Calculated properties

Compound & Space group & System & Theory & Isomer shift against InSb (Sb) [mm/s] & Quadrupole coupling (Sb) [mm/s] & Field gradient Vzz (Sb) [×10²¹ V/m²] & Field gradient's asymmetry (Sb) \\
\hline
orthorhombic antimony sulfochloride & Pnma & 121Sb Mössbauer resonance & r²SCAN+rVV10 & -7.16 & 10.44 & -23.8 & 0.17 \\
monoclinic Pt$_{2}$BaGeSb & P2$_{1}$/m & 121Sb Mössbauer resonance & DFT-r2SCAN & 0.79 & -3.61 & 8.25 & 0.20 \\